Computed values

According to r2SCAN shifted to the HSE06 gap, lanthanum niobate [I4_1/amd] has an ordinary-ray index of refraction at a wavelength of 589 nm of 1.92 and a refractive index for 589 nm light polarised parallel to the c-axis of 2.06. Measurements on LaNbO4 (C2/c) find a refractive index of 2.105 (at 589 nm, middle principal value). Measurements on LaNbO4 (fergusonite, C2/c) find a refractive index of 2.077 (single crystal, least principal value).
At the r2SCAN+U shifted to the HSE06 gap level, KMnPO4·H2O [Pmn21] shows a real part of the refractive index for E ∥ a at 589 nm of 1.62, an index of refraction along b at a wavelength of 589 nm of 1.61 and a refractive index for 589 nm light polarised parallel to the c-axis of 1.63.
According to r2SCAN shifted to the HSE06 gap, CuAsSe2 [Pna2_1] has a real part of the refractive index for E ∥ a at 589 nm of 3.98, an index of refraction along b at a wavelength of 589 nm of 3.33 and a refractive index for 589 nm light polarised parallel to the c-axis of 3.83.
At the r2SCAN shifted to the HSE06 gap + spin-orbit coupling level, KPb2YBr8 [P2/m] shows a refractive index at 38° from [001] at a wavelength of 589 nm of 2.07, a n (λ = 589 nm, E at 39° to a) of 2.12 and an index of refraction along b at a wavelength of 589 nm of 2.13.
According to r2SCAN+rVV10 shifted to the HSE06 gap, Cs2GdYTe4 [P-3m1] has an ordinary-ray index of refraction at a wavelength of 589 nm of 2.86 and a refractive index for 589 nm light polarised parallel to the c-axis of 2.64.
According to r2SCAN+U+rVV10 shifted to the HSE06 gap, Rb3KCr2Cl9 [P-3m1] has an ordinary-ray index of refraction at a wavelength of 589 nm of 1.49 and a refractive index for 589 nm light polarised parallel to the c-axis of 1.42.
According to r2SCAN shifted to the HSE06 gap + spin-orbit coupling, Cs2Pb3Br8 [C2/m] has a n (λ = 589 nm, E at 3° to a) of 2.01, a refractive index n for 589 nm light polarised almost normal to the a–b plane of 2.04 and an index of refraction along b at a wavelength of 589 nm of 2.04.
According to r2SCAN shifted to the HSE06 gap, PbCd(CO3)2 [R-3] has an ordinary-ray index of refraction at a wavelength of 589 nm of 1.93 and a refractive index for 589 nm light polarised parallel to the c-axis of 1.73.
At the r2SCAN+rVV10 shifted to the HSE06 gap level, AgCuIn2Te2Se2 [C2] shows an index of refraction along b at a wavelength of 589 nm of 3.44, a real part of the refractive index for E ∥ a at 589 nm of 3.45 and an index of refraction at 589 nm for light polarized perpendicular to the ab-plane of 3.56.
At the r2SCAN+U+rVV10 shifted to the HSE06 gap level, NaCd2MnBr8 [P2/m] shows an index of refraction along b at a wavelength of 589 nm of 1.93, a refractive index at 39° from [001] at a wavelength of 589 nm of 1.95 and a n (λ = 589 nm, E at 41° to a) of 2.23.
According to r2SCAN+U+rVV10 shifted to the HSE06 gap, CsGeVCl6 [P312] has an ordinary-ray index of refraction at a wavelength of 589 nm of 1.76 and a refractive index for 589 nm light polarised parallel to the c-axis of 1.81.
According to r2SCAN shifted to the HSE06 gap, LiBrF4 [I-4] has an ordinary-ray index of refraction at a wavelength of 589 nm of 1.77 and a refractive index for 589 nm light polarised parallel to the c-axis of 1.34.